Relaxed structures from a DFT study of an In vacancy near the interface of Al2O3 on cation-terminated In0.5Ga0.5As(001)

They can include metastable forms and reference structures, such as a clean host or a free molecule. Learned potentials proposed many of the starting structures, and made any amorphous part.

A periodic cell (Al116As96Ga56H4In55O196, charge -2, net moment 1 μB), relaxed in HSE06:
523
Lattice="11.849 11.7451 0 -11.849 11.7451 0 0.4268 0.5867 31.418" pbc="T T T"
Ga 2.067 2.55 0.017
In -5.405 5.755 0.067
O -3.974 10.566 0.121
O 7.862 10.588 0.098
In 0.455 11.874 0.06
Ga -2.721 14.917 0.139
In -5.297 17.383 0.109
Ga -2.857 3.263 0.199
In -0.417 6.54 0.237
Ga 2.692 15.076 0.225
In -0.319 18.545 0.199
Ga -8.864 9.115 0.516
In -5.722 11.766 0.48
In 6.148 11.812 0.472
Ga -2.863 9.242 0.808
Ga 9.122 9.403 0.782
Ga 2.891 9.168 0.861
As 4.469 4.644 1.473
As 4.378 16.513 1.535
As -1.508 16.562 1.587
As -1.595 4.75 1.732
As -4.164 13.527 1.654
As 7.638 13.55 1.715
As -4.174 19.294 1.706
As 1.574 7.41 1.806
As -4.319 7.494 1.795
As 10.725 10.981 1.83
As 1.696 13.424 1.807
As 1.595 19.32 1.821
As 1.183 1.207 1.889
As -7.552 10.666 1.913
As -1.287 10.744 1.872
As 4.442 10.614 2.011
In 0.065 3.186 3.121
Ga 3.251 6.035 3.118
In -5.846 15.038 3.069
In 0.058 15.008 3.071
In 5.914 15.024 3.08
In -5.943 9.044 3.18
In 6.075 8.954 3.243
Ga -2.815 12.088 3.217
Ga -2.889 17.856 3.224
Ga 3.055 17.873 3.171
Ga -2.967 6.104 3.289
In 0.11 9.07 3.277
Ga 9.097 12.093 3.252
In 0.103 20.939 3.26
Ga -8.915 12.078 3.369
Ga 3.016 12.092 3.384
As 1.745 4.628 4.575
As -4.236 10.524 4.596
As 7.662 10.54 4.632
As 1.697 16.377 4.633
As -4.332 4.627 4.713
As -7.503 7.616 4.711
As -1.529 7.588 4.696
As 4.393 7.601 4.703
As 4.463 13.549 4.723
As -7.401 13.558 4.651
As -1.504 13.591 4.681
As -4.247 16.384 4.686
As -1.498 19.369 4.662
As -1.543 1.875 4.766
As -10.152 10.526 4.841
As 1.7 10.519 4.772
Ga 3.061 3.212 6.131
In 0.139 6.098 6.064
In 6.02 6.128 6.133
In -5.875 6.16 6.143
Ga -2.898 9.087 6.124
Ga 8.986 9.074 6.137
In -5.832 12.003 6.069
In 0.061 12.05 6.122
In 6.057 11.995 6.112
In 0.117 17.89 6.092
In 0.053 0.319 6.153
Ga -2.933 3.234 6.222
Ga -8.804 9.063 6.246
Ga 3.071 9.066 6.208
Ga -2.881 14.97 6.181
Ga 3.042 14.966 6.166
As 1.692 1.754 7.624
As -1.485 4.698 7.612
As 4.416 4.674 7.618
As -4.254 7.618 7.617
As 1.679 7.568 7.62
As 7.607 7.612 7.615
As -7.4 10.566 7.633
As -1.524 10.555 7.599
As 4.454 10.553 7.629
As 10.33 10.555 7.622
As -4.254 13.457 7.612
As 1.683 13.475 7.627
As -1.484 16.44 7.616
As 4.405 16.43 7.642
As 7.593 13.457 7.666
As 1.669 19.322 7.663
In 0.061 9.055 9.048
In 0.084 3.205 9.089
Ga 3.054 6.116 9.091
Ga -2.849 6.16 9.065
In -5.838 9.082 9.1
In 6.018 9.066 9.1
Ga -8.794 12.022 9.08
Ga -2.886 11.999 9.087
Ga 3.06 12.004 9.079
Ga 8.981 11.994 9.113
In -5.843 14.939 9.074
In 0.081 14.945 9.086
In 6.003 14.954 9.095
Ga -2.861 17.895 9.073
Ga 3.047 17.873 9.111
In 0.063 20.822 9.081
As -4.202 4.677 10.537
As -10.184 10.547 10.54
As 1.671 10.513 10.52
As -4.236 16.425 10.539
As 1.672 4.677 10.575
As -1.499 7.595 10.581
As 4.432 7.566 10.565
As -4.238 10.527 10.584
As 7.619 10.516 10.584
As -7.435 13.486 10.57
As -1.506 13.462 10.564
As 4.423 13.471 10.563
As 10.363 13.461 10.581
As 1.667 16.422 10.57
As -1.502 19.336 10.578
As 4.433 19.325 10.574
Ga -2.841 3.218 12.018
Ga 3.029 3.199 12.025
In -5.762 6.146 12.034
Ga -2.891 9.032 12.042
Ga 3.019 9.024 11.97
Ga 8.969 9.029 12.044
In -5.818 12.032 12.028
In 0.086 11.961 12.016
In 6.064 12.04 12.024
Ga -2.875 14.962 11.998
Ga 3.045 14.951 11.985
Ga 3.011 20.791 11.97
In 0.099 6.135 12.076
In 6.043 6.125 12.062
In 11.949 11.991 12.071
In 0.096 17.885 12.067
As -7.464 10.502 13.386
As 4.423 10.49 13.362
As 1.67 13.5 13.439
As 4.478 16.373 13.436
As 1.664 1.77 13.531
As 4.418 4.647 13.498
As -1.525 10.488 13.491
As 10.329 10.481 13.509
As -4.235 13.545 13.488
As 7.656 13.528 13.504
As -1.499 16.388 13.524
As 1.669 19.381 13.541
As -1.464 4.627 13.555
As -4.201 7.573 13.598
As 1.677 7.629 13.555
As -4.201 19.31 13.58
Ga -8.799 11.951 14.847
Ga 3.089 11.987 14.753
Ga 3.141 17.872 14.844
In -5.895 9.112 14.915
In 6.013 9.134 14.907
Ga -2.883 12.013 14.882
Ga 9.03 12.032 14.934
Ga 3.057 6.105 14.956
In -0.033 8.992 15.043
In -5.899 14.911 15.011
In 0.047 14.874 14.991
In 6.015 14.942 14.999
In 0.091 3.189 15.122
Ga -2.808 6.05 15.07
Ga -2.849 17.785 15.065
In -0.026 20.743 15.066
As 1.594 10.708 16.217
As 7.502 10.736 16.35
As -4.414 10.754 16.303
As 4.572 13.177 16.314
As 1.892 16.282 16.261
As 1.604 22.353 16.334
As 4.505 7.574 16.388
As -7.335 13.194 16.375
As 4.461 19.275 16.402
As 1.772 4.682 16.513
As -1.502 13.335 16.477
As -4.233 16.28 16.533
As 7.674 16.275 16.544
As 10.427 13.293 16.554
As -1.431 7.432 16.671
As -1.452 19.148 16.663
Ga 2.896 9.062 17.412
Ga -3.064 9.111 17.456
Ga 8.796 9.094 17.586
Ga 3.135 14.59 17.612
Ga 2.877 20.699 17.605
Ga -8.773 14.629 17.678
In 6.409 6.449 17.812
In -5.41 6.463 17.771
In 0.603 17.718 17.925
In 0.413 12.276 17.99
Ga 8.916 14.547 18.03
Ga -2.986 14.58 18.005
In -11.379 12.159 18.146
O 1.547 8.001 18.177
In 0.526 6.182 18.325
In -5.74 12.129 18.322
In 6.138 12.138 18.305
O 1.427 19.616 18.269
O -4.433 8.172 18.384
O 7.382 8.159 18.425
O 1.601 13.942 18.535
O 1.624 2.108 18.637
O -3.992 13.264 18.942
O 4.361 15.102 18.919
O -8.629 9.937 19.044
O 7.904 13.217 18.97
O -7.509 15.09 18.975
H -2.187 15.474 18.997
H -2.191 3.711 19.052
O 2.832 10.036 19.087
O -2.999 10.162 19.067
O 8.736 10.153 19.225
O 3.381 6.032 19.547
O 3.4 17.796 19.497
Al 1.398 8.988 19.609
O 4.359 12.476 19.576
O 5.721 10.274 19.672
O -5.911 10.378 19.746
O -7.452 12.471 19.652
O 0.684 16.495 19.696
O 0.736 4.625 19.797
Al 4.587 4.846 19.817
Al -4.508 9.315 19.756
Al 7.194 9.309 19.775
Al 4.602 16.609 19.77
O -5.777 17.597 19.805
O 6.102 17.581 19.76
Al 0.916 20.162 19.826
O -0.278 9.375 19.876
O -0.181 11.814 19.913
Al 1.149 14.797 20.01
O -0.559 21.052 19.959
Al 1.175 2.959 20.119
Al -1.605 10.657 20.117
Al 4.045 10.824 20.135
O 11.677 11.743 20.069
Al 10.157 10.711 20.231
Al -7.672 10.791 20.177
O -0.016 6.976 20.48
Al -7.45 13.999 20.624
Al 4.41 14.026 20.551
Al -3.817 13.241 20.762
Al 8.062 13.235 20.798
O -0.353 14.304 20.789
O 0.026 18.903 20.776
O -0.336 2.5 20.892
O -5.549 13.969 20.931
O 6.312 13.975 20.884
O 2.287 20.114 20.937
Al 3.123 6.823 21.03
O 2.318 8.343 20.969
O 2.599 14.731 21.018
Al 3.15 18.613 20.974
O 2.632 2.94 21.119
O -2.243 12.261 21.105
O -4.591 8.203 21.174
O 7.194 8.242 21.213
O 9.633 12.288 21.224
Al 0.491 17.324 21.235
Al 0.478 5.526 21.276
Al -5.591 6.715 21.323
Al -0.797 8.361 21.346
O 4.769 15.781 21.348
Al 6.221 6.721 21.379
O -2.234 9.544 21.376
O -7.067 15.785 21.401
O -3.257 14.866 21.488
O 8.605 14.861 21.534
Al -0.396 12.628 21.596
Al -0.892 20.279 21.638
O 9.551 9.761 21.656
O -8.561 10.654 21.811
O 3.211 10.658 21.788
Al 11.47 12.614 21.788
O 7.364 11.936 21.912
Al -1.535 15.055 21.916
Al -5.113 15.442 21.93
Al 6.754 15.443 21.905
O 2.168 17.423 21.943
O 4.609 18.674 21.941
Al -1.511 3.293 21.993
O 2.145 5.68 22.018
O 4.583 6.941 22.011
O -4.456 11.974 21.957
O 4.316 12.984 22.14
O -0.902 16.702 22.149
O -7.515 12.978 22.244
O -0.872 4.928 22.262
O 6.967 17.19 22.337
O 1.27 12.71 22.356
Al 3.08 15.838 22.384
O -4.89 17.189 22.361
Al 3.103 4.091 22.464
O -1.912 7.414 22.466
Al -3.313 8.565 22.484
O 0.379 9.068 22.537
Al 2.196 9.28 22.483
O -10.568 12.674 22.531
O -2.026 19.218 22.536
Al 2.203 21.071 22.455
Al 8.4 8.63 22.564
Al 5.998 12.84 22.582
Al -5.829 12.858 22.645
O 0.393 20.994 22.655
Al -2.827 11.528 22.806
Al 2.888 12.146 22.793
Al 9.022 11.436 22.86
Al -8.931 12.089 22.904
O -0.941 11.462 22.99
O -0.819 14.1 23.229
O -0.783 2.33 23.308
O 10.906 11.527 23.283
O 6.515 14.442 23.339
O -5.272 14.459 23.385
Al -1.603 17.766 23.423
Al -1.55 6.07 23.521
O 1.6 15.517 23.546
O 1.65 3.782 23.619
O 2.946 8.146 23.641
O -3.25 9.983 23.642
O 2.92 19.81 23.553
O 4.196 4.773 23.714
O 4.163 16.472 23.665
Al 3.85 18.28 23.735
Al 3.846 6.586 23.824
O -4.212 7.713 23.822
O 7.53 7.679 23.823
O 8.371 10 23.76
Al -0.008 10.256 23.811
Al 1.045 13.829 23.767
Al 1.121 2.103 23.945
O 8.839 12.927 23.946
Al -4.58 6.011 24.035
O -2.969 12.93 23.965
O 1.825 10.357 24.066
Al -4.54 17.715 24.053
O 2.029 22.09 24.098
O -2.887 16.88 24.195
Al 0.107 22.133 24.162
O -2.886 5.218 24.264
O 2.801 13.06 24.331
O -0.042 6.405 24.413
O -5.64 12.22 24.404
O 6.158 12.203 24.356
O -9.037 13.074 24.418
O -0.138 18.099 24.378
Al -4.478 13.527 24.627
Al 7.329 13.516 24.569
O 5.371 18.513 24.609
Al 1.26 5.182 24.702
Al 1.176 16.875 24.662
O 5.291 6.788 24.802
Al 10.334 13.412 24.895
Al -1.519 13.459 24.916
Al 2.475 20.607 25.05
O -1.1 21.123 25.033
Al 8.062 8.88 25.124
Al -3.62 8.969 25.077
Al 2.431 9.001 25.106
O 2.693 6.017 25.245
O -0.795 9.604 25.233
O 0.255 13.219 25.219
Al 5.07 16.34 25.184
O 6.814 16.492 25.196
O 2.619 17.724 25.157
Al -6.781 16.454 25.272
O -5.01 16.546 25.28
O 6.267 9.509 25.43
O -5.479 9.563 25.363
O 0.262 1.822 25.511
O -2.321 7.598 25.487
O -2.528 19.194 25.598
Al -0.605 19.478 25.598
Al -3.324 4.138 25.718
Al -0.409 7.812 25.685
Al -3.29 15.897 25.736
O -1.676 3.342 25.792
Al -6.339 8.098 25.778
Al 6.04 11.207 25.824
O -1.585 15.14 25.778
Al -5.77 11.234 25.879
Al -8.148 13.25 25.934
Al 3.683 13.203 25.866
O 4.624 14.755 25.931
Al 5.367 8.117 25.992
O -7.187 14.808 25.981
O 7.782 14.245 26.051
O -3.98 14.269 26.091
O 1.09 20.251 26.079
O 0.278 22.808 26.061
O 1.262 8.348 26.209
O 1.056 16.063 26.24
O 3.794 20.239 26.159
O 1.137 4.362 26.258
O 3.72 8.77 26.259
O 9.716 12.214 26.26
O -2.078 12.266 26.287
Al 10.146 10.439 26.468
O -7.286 11.807 26.545
O 4.555 11.806 26.521
O -3.229 9.714 26.675
O 8.508 9.683 26.659
Al -1.538 10.526 26.71
Al 0.728 12.827 26.842
O 4.558 17.109 26.811
Al -0.236 3.42 26.862
O 4.574 5.39 26.939
Al 2.656 16.823 26.912
Al 2.668 5.131 27.036
O -0.686 6.61 26.999
Al -2.439 6.66 26.981
O -5.207 7.439 26.982
Al -11.118 12.574 27.032
O -0.698 18.307 26.998
O 6.602 7.468 27.146
O 0.255 11.209 27.074
O 2.391 13.244 27.104
O -9.48 13.307 27.107
Al -0.399 15.461 27.077
Al -2.474 18.371 27.132
O -3.189 5.1 27.23
O 6.914 12.008 27.199
O -4.91 12.052 27.225
Al 8.388 12.996 27.291
O -3.095 16.758 27.311
Al -3.387 13.001 27.386
Al 0.756 21.634 27.408
Al 2.594 8.111 27.622
Al -6.955 15.414 27.747
Al 4.851 15.424 27.691
Al 2.973 19.676 27.686
O 1.999 18.205 27.833
O -0.912 21.211 27.835
O -0.293 13.868 27.862
O -0.384 1.991 27.969
O 1.923 6.464 27.984
Al -4.182 8.816 28.025
Al 7.685 8.839 28.081
O 3.108 15.57 28.14
Al 5.732 18.071 28.098
O 3.163 3.846 28.219
Al 5.633 6.321 28.19
O -0.994 9.47 28.215
O 2.216 21.085 28.329
Al 0.245 6.132 28.375
O -2.922 7.487 28.386
O 4.191 7.58 28.416
O -5.763 9.647 28.433
Al -6.48 12.09 28.404
Al 5.41 12.142 28.363
O 4.905 13.858 28.435
O 6.243 16.353 28.44
Al 0.343 18.014 28.372
O 0.943 23.163 28.396
O -0.104 4.41 28.491
O -6.926 13.84 28.475
O 8.663 14.499 28.455
O -5.546 16.341 28.495
O -2.888 19.263 28.52
O 6.156 9.678 28.585
Al 0.367 10.461 28.636
O -3.004 14.385 28.567
O 4.356 19.161 28.575
O 1.959 9.553 28.698
Al -8.768 13.72 28.713
Al 3.081 13.718 28.731
Al 7.979 16.095 28.734
O -0.029 16.307 28.654
O -2.613 12.039 28.824
Al -3.812 15.934 28.774
O 9.216 12.202 28.856
O -8.184 11.923 29.141
O 3.726 11.909 29.129
Al 10.098 13.674 29.105
Al -1.33 13.22 29.215
Al -1.66 20.386 29.311
Al -1.822 8.448 29.43
O 8.653 9.656 29.367
Al -9.548 10.866 29.368
Al 5.212 8.538 29.486
O -3.376 9.487 29.505
O -5.358 7.095 29.63
O -0.426 7.084 29.649
Al -6.482 8.52 29.563
O -0.226 19.099 29.565
O -0.106 11.826 29.716
O 6.183 7.079 29.81
Al 3.037 10.487 29.766
Al -3.785 11.134 29.782
Al 8.076 11.215 29.76
O -5.34 12.003 29.843
O 6.522 12.09 29.829
O 1.736 2.234 29.871
Al 0.434 3.465 29.902
O 1.735 13.898 29.887
Al 0.664 15.31 29.999
O -1.202 2.848 30.504
O -3.59 4.796 30.459
O -0.94 14.478 30.548
O -3.505 16.485 30.464
O 4.168 9.381 30.592
H 4.155 15.009 30.664
O 1.535 16.405 31.037
O 2.075 22.154 30.987
O 1.214 4.458 31.11
O -7.057 8.905 31.097
O -1.3 20.678 31.069
O -1.367 8.765 31.153
O 2.149 10.81 31.243
H -7.827 14.822 31.155
